Simulation summary

Ga2AlPAs2 (#5), neutral vacancy on the As sublattice (site 3 of 4), 48-atom cell, from the pure elements by HSE06 (remark: doubtful: it includes the strain energy of another functional's geometry) → defect formation energy 3.90 eV
PtInF6 (#2), neutral interstitial Li, 32-atom cell, from the pure elements by SCAN+rVV10 (remark: doubtful: it includes the strain energy of another functional's geometry) → defect formation energy -3.68 eV